First-principles data

WC run on MoIrNi (space group P21/m) finished: DOS near E_F (about ±0.2 eV) = 0.763 states/eV per atom
HSE06 hybrid DFT run on Pd5Mg (space group C2/m, #12) finished: DOS near E_F (about ±0.2 eV) = 0.764 states/eV per atom
AM05 run on AuCu4In3 (space group P3m1) finished: DOS near E_F (about ±0.2 eV) = 0.350 states/eV per atom
r2SCAN meta-GGA run on Ni3Al (trinickel aluminide) (space group I4/mmm, #139) finished: DOS near E_F (about ±0.2 eV) = 1.242 states/eV per atom, Fermi velocity averaged over the Fermi surface = 1.861 10⁵ m/s, polycrystalline shear modulus in the Voigt-Reuss-Hill approximation = 70.57 GPa, modulus of elasticity (Hill average) = 189.5 GPa, elastic stiffness coefficient c11 = 275.5 GPa, elastic stiffness coefficient c12 = 134.5 GPa [experiment: Ni3Al (L1_2, Pm-3m): shear modulus = 77.8 GPa; Ni3Al (Pm-3m): Young's modulus = 200 GPa]
WC run on Ni5AuIn2 (space group I4/mmm, #139), using the CoNi5In2 cell parameters finished: DOS near E_F (about ±0.2 eV) = 0.899 states/eV per atom, spin polarisation near the Fermi level = -17.01 %, max. atomic spin moment m_s = 0.106 Bohr magnetons
r2SCAN meta-GGA run on Al3Co (space group Immm, #71) finished: DOS near E_F (about ±0.2 eV) = 0.339 states/eV per atom, Fermi velocity averaged over the Fermi surface = 6.864 10⁵ m/s
DFT-LDA run on Co3PtAl4 (space group Pmmm, #47), using the Ru3PtAl4 cell parameters finished: DOS near E_F (about ±0.2 eV) = 0.560 states/eV per atom, spin polarisation near the Fermi level = 37.26 %, max. atomic spin moment m_s = 0.474 Bohr magnetons
LDA+U+SOC run on BaSrAu4Sn4 (space group P4mm, #99) (remark: doubtful: the k-mesh, or the interpolation on it, may be too coarse) finished: DOS near E_F (about ±0.2 eV) = 0.445 states/eV per atom
r2SCAN+SOC run on FeAlGe (space group I4mm, #107) finished: DOS near E_F (about ±0.2 eV) = 0.182 states/eV per atom, max. atomic spin moment m_s = 1.295 Bohr magnetons, largest orbital moment magnitude on any atom = 0.022 Bohr magnetons
GGA-PBEsol run on SrNi2P2 (space group I4/mmm, #139) finished: DOS near E_F (about ±0.2 eV) = 0.626 states/eV per atom
r2SCAN meta-GGA run on CoPdNi4 (space group C2/m, #12), +1.5% uniaxial deformation along [100] finished: DOS near E_F (about ±0.2 eV) = 0.979 states/eV per atom, spin polarisation near the Fermi level = -71.49 %, max. atomic spin moment m_s = 2.055 Bohr magnetons, ΔE vs. the undeformed cell = 1.212 meV/atom, uniaxial stress (+ tensile, − compressive) = 2.365 GPa
r2SCAN meta-GGA run on Ta2Mo3 (space group C2/m, #12) finished: DOS near E_F (about ±0.2 eV) = 0.529 states/eV per atom
rVV10 run on Pt2NiCo3 (space group C2/m, #12) finished: DOS near E_F (about ±0.2 eV) = 1.147 states/eV per atom, spin polarisation near the Fermi level = -68.50 %, max. atomic spin moment m_s = 1.808 Bohr magnetons
r2SCAN meta-GGA run on Ti4SnC2Se (space group P-6m2, #187) finished: DOS near E_F (about ±0.2 eV) = 0.432 states/eV per atom
r2SCAN-L run on La3IrNi2Pb3 (space group P-62m, #189), -2.25% equibiaxial strain in (0001) finished: DOS near E_F (about ±0.2 eV) = 0.508 states/eV per atom
DFT-LDA run on Na4SnP2 (space group R-3m) finished: DOS near E_F (about ±0.2 eV) = 0.431 states/eV per atom
GGA-PBEsol run on In2Al3N3P2 (space group R3m, #160), under uniaxial strain of +3% in the [0001] direction, other dimensions fixed finished: DOS near E_F (about ±0.2 eV) = 0.147 states/eV per atom, ΔE vs. the undeformed cell = 10.82 meV/atom, uniaxial stress (+ tensile, − compressive) = 6.914 GPa
mBEEF run on In2Al2NAs3 (space group Pmm2, #25), +1% uniaxial deformation along [001] finished: DOS near E_F (about ±0.2 eV) = 0.021 states/eV per atom
DFT-LDA run on PtPd3Ge4 (space group Pm, #6), under +3.38% shear between [100] and [010] finished: DOS near E_F (about ±0.2 eV) = 0.274 states/eV per atom
N12 run on Zr3FeSe6 (space group R-3, #148) finished: DOS near E_F (about ±0.2 eV) = 0.466 states/eV per atom, max. atomic spin moment m_s = 0.000 Bohr magnetons
v2-sregTM run on Y2CoNi (space group P4/mmm) finished: DOS near E_F (about ±0.2 eV) = 0.535 states/eV per atom, Fermi velocity averaged over the Fermi surface = 5.167 10⁵ m/s, spin polarisation near the Fermi level = 23.87 %, max. atomic spin moment m_s = 1.222 Bohr magnetons
WC run on Ta4AuHgC2 (space group P-6m2, #187), using the Hf4AuHgC2 cell parameters finished: DOS near E_F (about ±0.2 eV) = 0.407 states/eV per atom
LDA+U run on SrCaFePbO6 (space group F-43m, #216) finished: DOS near E_F (about ±0.2 eV) = 0.114 states/eV per atom, spin polarisation near the Fermi level = 99.13 %, max. atomic spin moment m_s = 3.675 Bohr magnetons
HSE06+D3(BJ) run on LaIBr (space group P21/m, #11) finished: DOS near E_F (about ±0.2 eV) = 0.479 states/eV per atom